When Sn on Hf's site next to interstitial H in monoclinic HfO2 (space group P21/c) is calculated with HSE06, the E_b (Fermi level at the host's own trapped hole's level, isolated defects minus complex) is 0.01 eV, the E_b (E_F at midgap, isolated defects minus complex) is 0.06 eV, the E_b (E_F at the CBM, isolated defects minus complex) is -0.13 eV and the E_b (neutral pair from neutral constituents, isolated defects minus complex) is 1.07 eV.
We ran HSE06 on a complex of Li incorporated on the Ga sublattice and Li incorporated on the Ga sublattice in wurtzite GaN and found that its E_b (Li_Ga (q = -2) + Li_Ga (q = -1) -> (Li_Ga-Li_Ga) (q = -3), isolated defects minus complex) is -0.31 eV.
When a complex of Al on a lattice site and O at an interstitial site in diamond cubic Si (space group Fd-3m, no. 227) is calculated with r2SCAN, the E_b (Al_Si (q = -1) + O_i (q = 0) -> (Al_Si-O_i) (q = -1), isolated defects minus complex) is 0.08 eV.
When a complex of Ca incorporated on the Al sublattice and Zr incorporated on the Al sublattice in wurtzite AlN is calculated with PBE0, the E_b (Ca_Al (q = +1) + Zr_Al (q = +1) -> (Ca_Al-Zr_Al) (q = +2), isolated defects minus complex) is -0.11 eV, the E_b (Ca_Al (q = 0) + Zr_Al (q = +1) -> (Ca_Al-Zr_Al) (q = +1), isolated defects minus complex) is 0.22 eV, the E_b (Ca_Al (q = -1) + Zr_Al (q = +1) -> (Ca_Al-Zr_Al) (q = 0), isolated defects minus complex) is 0.61 eV and the E_b (Ca_Al (q = -1) + Zr_Al (q = 0) -> (Ca_Al-Zr_Al) (q = -1), isolated defects minus complex) is 0.11 eV.
When a complex of Ga incorporated on the Hf sublattice and Mg incorporated on the Hf sublattice in hafnium zirconium oxide HfZrO4 (space group Pc, no. 7) (chemically ordered alloy) is calculated with HSE06 (remark: the host may rearrange around Ga_Hf–Mg_Hf(0); the host may rearrange around Mg_Hf(0)), the E_b (Ga_Hf (q = 0) + Mg_Hf (q = 0) -> (Ga_Hf-Mg_Hf) (q = 0), isolated defects minus complex) is 1.07 eV.
We ran HSE06 on a complex of Zr incorporated on the Si sublattice and a Si vacancy in α-quartz SiO2 (space group P3_221, no. 154) (remark: a lower state of Zr_Si–v_Si(+1) may be missing; Zr_Si–v_Si can rearrange into a lower defect) and found that its E_b (Zr_Si (q = 0) + V_Si (q = 0) + h⁺ -> (Zr_Si-V_Si) (q = +1), isolated defects minus complex) is 3.56 eV.
When a complex of Mg incorporated on the B sublattice and a B vacancy in BN (space group F-43m, no. 216) is calculated with HSE06 (remark: Mg_B–v_B can rearrange into a lower defect), the E_b (Mg_B (q = -1) + V_B (q = 0) -> (Mg_B-V_B) (q = -1), isolated defects minus complex) is 0.10 eV, the E_b (Mg_B (q = -1) + V_B (q = -1) -> (Mg_B-V_B) (q = -2), isolated defects minus complex) is -0.22 eV and the E_b (Mg_B (q = -1) + V_B (q = -2) -> (Mg_B-V_B) (q = -3), isolated defects minus complex) is -0.22 eV.
We ran HSE06 on F on O's site next to a vacancy of Al in alpha-Al2O3 (space group R-3c) (remark: the host may rearrange around F_O–v_Al(+1); v_Al can rearrange into a lower defect) and found that its E_b (F_O (q = +1) + V_Al (q = 0) -> (F_O-V_Al) (q = +1), isolated defects minus complex) is 1.17 eV.